## SnMoSe4 [P-6m2, No. 187]
DFT (r2SCAN) results
density of states within about 0.4 eV of the Fermi level: 0.242 states/eV per atom

## CaF2-type cobalt disilicide, Si-site Ga, 1-in-16 replacement
DFT (r2SCAN) results
density of states within about 0.4 eV of the Fermi level: 0.370 states/eV per atom

## TiWAl6 [P4/mmm, No. 123]
RPBE results
density of states within about 0.4 eV of the Fermi level: 0.343 states/eV per atom

## ZrCo6Ge6 [P-31m, No. 162], Ge-site Si (site 3 of 3), 1-in-18 replacement
DFT (r2SCAN) results
density of states within about 0.4 eV of the Fermi level: 0.575 states/eV per atom

## In4B2P3As3 [Cm, No. 8]
DFT-PBEsol results
density of states within about 0.4 eV of the Fermi level: 0.053 states/eV per atom

## cubic zirconium(III) nitride, N-site S, 1-in-16 replacement
DFT (LDA) results
density of states within about 0.4 eV of the Fermi level: 0.325 states/eV per atom

## Al2Cu [Immm], Sn substituting for Al, 1 in 18
DFT (LDA) results
density of states within about 0.4 eV of the Fermi level: 0.336 states/eV per atom

## Ta2Nb2AsP3 [C2]
DFT-PBE results
density of states within about 0.4 eV of the Fermi level: 0.217 states/eV per atom

## TaMo5 [Cmmm, No. 65], Mo-site Pb (next to 4 Mo and 4 Ta), Pb doping level: 10%
DFT-PBE results
density of states within about 0.4 eV of the Fermi level: 0.651 states/eV per atom

## MoReS2Te2 [Imm2, No. 44], Re-site Sb, 1-in-4 replacement
DFT-PBE results
density of states within about 0.4 eV of the Fermi level: 0.445 states/eV per atom

## Si13C3 [Pm, No. 6]
GFN1-xTB (tight binding) results
density of states within about 0.4 eV of the Fermi level: 0.100 states/eV per atom

## Ta5Si3 (pentatantalum trisilicide) [Fmmm, No. 69], neutral Ta-on-Si antisite defect (10-fold site), simulation box of 32 atoms
DFT (LDA) results
density of states within about 0.4 eV of the Fermi level: 0.410 states/eV per atom